Q: What does rev-vdW-DF2 give for a Zn-on-Cu substitution (Zn$_\text{Cu}$) in NaCuHf$_2$Se$_5$ (space group P2$_1$/m, no. 11) (1 in every 4 substituted) (remark: doubtful: it includes the strain energy of another functional's geometry)?
A: The substitution energy is 0.20 eV.

Q: What does DFT-HSE06 give for an Ag-on-Si substitution (Ag$_\text{Si}$) in orthorhombic PtSi (space group Pnma, no. 62) (1 in every 16 substituted)?
A: The substitution energy is 0.61 eV.

Q: What does DFT-r2SCAN give for a Si-on-Ge substitution (Si$_\text{Ge}$) (site 1 of 3) in La$_2$Zn$_3$AlGe$_4$ (space group C222, no. 21) (1 in every 12 substituted)?
A: The substitution energy is 0.24 eV.

Q: What does DFT-HSE06 give for an As-on-Se substitution (As$_\text{Se}$) in Zn$_7$S$_4$Se$_3$ (space group R3, no. 146) (1 in every 6 substituted)?
A: The substitution energy is 2.78 eV.

Task: estimate the DFT-HSE06 result for an As-on-Ge substitution (As$_\text{Ge}$) (site 3 of 3) in Si$_6$Ge$_5$Sn (space group P$\bar{4}$m2, no. 115) (1 in every 20 substituted).
Answer: substitution energy 0.52 eV

Task: estimate the optB88-vdW result for a Te-on-Se substitution (Te$_\text{Se}$) (site 2 of 7) in ordered Hf$_{0.5}$Zr$_{0.5}$S$_{0.25}$Se$_{1.75}$ (space group P3m1, no. 156) (1 in every 28 substituted) (remark: doubtful: it includes the strain energy of another functional's geometry).
Answer: substitution energy 0.77 eV

Task: estimate the MACE-MPA-0 (machine-learned potential) result for a Sn-on-Ga substitution (Sn$_\text{Ga}$) in CrPt$_6$Ga (space group P4/mmm, no. 123) (1 in every 4 substituted).
Answer: substitution energy 0.43 eV

Q: What does DFT-PBEsol give for an I-on-S substitution (I$_\text{S}$) (site 3 of 3) in Cu$_2$SnS$_3$ (space group Cc, no. 9) (1 in every 18 substituted) (remark: doubtful: it includes the strain energy of another functional's geometry)?
A: The substitution energy is 0.70 eV.

Q: What does PET-OMat-S (machine-learned potential) give for Zn substituting for Pd (8-fold site) in BaPd5 (space group P6/mmm) (1 in 30)?
A: The substitution energy is -0.98 eV.

Q: What does PET-OMat-S (machine-learned potential) give for Mg substituting for Na in Na2RuF6 (space group P-31m) (1 in 6)?
A: The substitution energy is -1.64 eV.

Q: What does DFT-PBEsol give for a Cu-on-Al substitution (Cu$_\text{Al}$) (site 2 of 2) in rhombohedral Al$_4$C$_3$ (1 in every 16 substituted)?
A: The substitution energy is 2.94 eV.

Task: estimate the r²SCAN+SOC result for a Ta-on-W substitution (Ta$_\text{W}$) in WMn$_2$Si (space group Fm$\bar{3}$m, no. 225) (1 in every 8 substituted) (remark: doubtful: it includes the strain energy of another functional's geometry).
Answer: substitution energy -0.57 eV

Task: estimate the DFT (LDA) result for a Bi-on-Te substitution (Bi$_\text{Te}$) (site 2 of 2) in Pb$_4$SnSe$_2$Te$_3$ (space group C2/m, no. 12) (1 in every 9 substituted) (remark: doubtful: it includes the strain energy of another functional's geometry).
Answer: substitution energy 1.52 eV

Q: What does r²SCAN+SOC give for a Cl-on-Se substitution (Cl$_\text{Se}$) in rock-salt ScSe (space group Fm$\bar{3}$m, no. 225) (1 in every 16 substituted)?
A: The substitution energy is 1.08 eV.

Q: What does DFT-PBEsol give for a Hg-on-Ga substitution (Hg$_\text{Ga}$) in ZrCu$_2$Ga (space group Fm$\bar{3}$m, no. 225) (1 in every 8 substituted) (remark: doubtful)?
A: The substitution energy is 0.37 eV.

Q: What does PET-OMat-S (machine-learned potential) give for a Ni-on-Si substitution (Ni$_\text{Si}$) (site 3 of 3) in ordered PdGe$_{0.25}$Si$_{0.75}$ (space group Pm, no. 6) (1 in every 12 substituted)?
A: The substitution energy is 0.61 eV.